DFT results

wurtzite GaN (space group P63mc, hexagonal), boron–beryllium complex (B_Ga–Be_Ga), lowest-energy configuration for each charge state | DD-r2SCAN (remark: the pair may not be bound; not checked against measurements) | transition level above valence band (0/-1): 1.18 eV | pressure coefficient of the transition level's height above the valence band (0/-1): -23 meV/GPa | pressure coefficient of the transition level's depth below the conduction band (0/-1): 61 meV/GPa